Compound  Space group  Case  Method  Remark  Result
pseudowollastonite (monocalcium silicate)  C2/c  N-for-O substitution (N_O), site 8f at 0.11 0.33 0.12, in the growth that favours it most  r2SCAN with HSE06 band edges  further charges may be stable  defect formation energy E^f for a mid-gap Fermi level 1.42 eV
(010)-oriented mullite-type Bi₂Ga₄O₉ surface  -  terminated by Bi (out of BiGa), with 2 O, Ga (out of BiGa), O, O, Ga₂O, O, O, BiGa, 2 O, 2 O, BiGa and O beneath, from the bulk band edges  HSE06  -  E_vac − E_CBM 2.55 eV
Sr₃SbBO₃  P6₃/mmc  Sb-on-O antisite (Sb_O)  r2SCAN with HSE06 band edges  -  charge-state transition level (-1/0) referenced to the VBM 1.92 eV; charge-state transition level (-1/0) under the CBM 1.01 eV
TlSe-type InGaSe₂  I4/mcm  neutral In vacancy (V_In), In-rich  r2SCAN+rVV10  Another defect let the crystal relax to a form that is 35 meV per atom lower, so the crystal is unstable at 0 K, and these numbers are for the undistorted form  formation energy of the unrelaxed defect 0.72 eV
(10-11)-oriented Fe₆Si surface  R-3m  terminated by half a plane of Fe, with Fe, Fe, Fe, Fe and Si beneath  r²SCAN  -  work function 4.02 eV
(010)-oriented Ti₅Ge surface  Cmmm  Ti-terminated, with Ti and Ti beneath  r²SCAN  -  work function 4.06 eV
(110)-oriented cobalt(II) orthovanadate surface  Cmc2₁  O-terminated, with half a plane of O and CoVO beneath, from the bulk band edges  r2SCAN+U  -  E_vac − E_CBM 5.07 eV
(001)-oriented BaSr₃S₄ surface  P4/mmm  BaS-terminated, with SrS beneath, from the bulk band edges  r2SCAN+rVV10  -  E_vac − E_CBM 1.55 eV
RbGdS2  R-3m  (10-14) surface, ending in S over RbGd, from the bulk band edges  HSE06  -  E_vac − E_CBM 1.99 eV
La6SiSe3S2  C2/m  (001) surface, ending in half a plane of S over La, Se and La and, on the other side, ending in half a plane of S over La, Se, La and Si  r2SCAN+rVV10  -  average surface energy 1.20 J/m²; mean tensile surface stress averaged over in-plane directions 0.4 N/m
Bi2GeO5  Cmc21  F on O's site, site 8b at 0.1 0.17 0.41  r2SCAN with HSE06 band edges  -  charge-state transition level (-1/+1) referenced to the VBM 2.85 eV; charge-state transition level (-1/+1) under the CBM 0.91 eV
Er₃CuSnS₇  P6₃  Cu vacancy (V_Cu)  r2SCAN with HSE06 band edges  4f levels left out  charge-state transition level (-1/+1) referenced to the VBM 0.41 eV; charge-state transition level (-1/+1) under the CBM 2.08 eV
Ge₄Te₃Se  R3m  F-for-Se substitution (F_Se), in the growth that favours it most  r2SCAN+rVV10 with HSE06 band edges  -  formation energy (charge 0, Fermi level at VBM) 0.89 eV; formation energy (charge -2, Fermi level at VBM) 1.18 eV; formation energy (charge -3, Fermi level at VBM) 1.21 eV
ErMoO₄Cl  C2/m  F-for-O substitution (F_O), site 8j at 0.2 0.31 0.15  HSE06  4f levels left out  charge-state transition level (0/+1) referenced to the VBM 2.46 eV; charge-state transition level (0/+1) under the CBM 1.29 eV
CaBe2Ge2-type YIr₂Si₂  -  neutral Y vacancy (V_Y), Y-rich  r²SCAN  -  formation energy of the unrelaxed defect 4.71 eV; change in net magnetisation 0.0 μ_B
CaAl₂SiO₆  Cc  neutral Al vacancy (V_Al), site 4a at 0.01 0.41 0.52, Al-rich  r²SCAN  -  formation energy E_f 12.82 eV